{"compound": "GeMn2SiY", "system": "thin (100)-oriented layer, thickness ≈ 8 Å, Re substituted for the outermost Mn", "method": "DFT-HSE06", "workfunction [eV]": 4.38}
{"compound": "Bi2GaIn6", "system": "thin (001)-oriented layer, ca. 8 Å thick, in the ordered crystal's own setting, outermost In sites occupied by Hg", "method": "BLYP", "workfunction [eV]": 4.01}
{"compound": "CaHgSn(10-10)", "space_group": "P63mc, no. 186", "system": "4.2 Å slab", "method": "BEEF-vdW", "workfunction [eV]": 3.79}
{"compound": "CCrMoN(11-20)", "space_group": "P3m1, no. 156", "system": "5.6 Å slab", "method": "BEEF-vdW", "workfunction [eV]": 4.43}
{"compound": "Co2Fe7(10-10)", "space_group": "P-3m1, no. 164", "system": "6.9 Å slab", "method": "DFT-HSE06", "remark": "doubtful", "workfunction [eV]": 4.17}
{"compound": "EuGe3Pd(100)", "space_group": "I4mm, no. 107", "system": "6.6 Å slab", "method": "DFT-HSE06", "workfunction [eV]": 4.05}
{"compound": "CCr2Sc2Si2(100)", "space_group": "C2/m, no. 12", "system": "4.2 Å slab", "method": "HSE12s", "remark": "doubtful", "workfunction [eV]": 3.65}
{"compound": "Hf2TaS3Se3", "space_group": "R3", "system": "sheet, 2 layers", "method": "HSE06+D3(BJ)", "remark": "doubtful", "workfunction [eV]": 4.94}